First-principles data

We ran r2SCAN+rVV10 on rev-vdW-DF2 geometries on an ordered monolayer of the phosphonic acid C11H25O4P (R-PO(OH)2 → RPO3H* + H*, R = 11-hydroxyundecyl, H* on a surface anion) on clean (10-10) facet of AlN (coverage 2.59 molecules nm⁻², 2 per surface cell) (remark: this kind of calculation missed its lab check; such changes were mostly too negative; protons moved, so the layer isn't quite the equation's product) and found that its work function shift ΔΦ on coating (vacuum-level step, excluding band bending) is 0.72 eV. We ran optB88-vdW on rev-vdW-DF2 geometries on an ordered monolayer of the carboxylic acid C12H25NO2 (R-COOH → RCOO* + H*, R = 11-aminoundecyl, H* on a surface anion) on pristine anatase TiO2(101) (coverage 3.45 molecules nm⁻², 2 per surface cell) (remark: this kind of calculation missed its lab check; such changes were mostly too negative) and found that its work function shift ΔΦ on coating (vacuum-level step, excluding band bending) is -1.07 eV. When an ordered monolayer of the alkyne C10H18 (R-C≡CH → RCC* + ½ H2, R = octyl) on clean Al(111) (coverage 3.63 molecules nm⁻², 1 per surface cell) is calculated with r2SCAN+rVV10 on rev-vdW-DF2 geometries (remark: this kind of calculation missed its lab check; such changes were mostly too negative; a thicker slab binds a little more weakly), the work function shift ΔΦ on coating is -1.34 eV. When an ordered monolayer of the aminosilane C15H36N2Si (O-H* + R-SiMe2(NMe2) → O-SiMe2R* + HNMe2, R = 11-aminoundecyl) on (0001)-oriented α-Al2O3 with a hydroxylated surface (15.3 bridging OH sites/nm²) (coverage 2.04 molecules nm⁻², 2 per surface cell) is calculated with BEEF-vdW on rev-vdW-DF2 geometries (remark: this kind of calculation missed its lab check; such changes were mostly too negative), the work function shift ΔΦ on coating (vacuum-level step, excluding band bending) is 0.11 eV.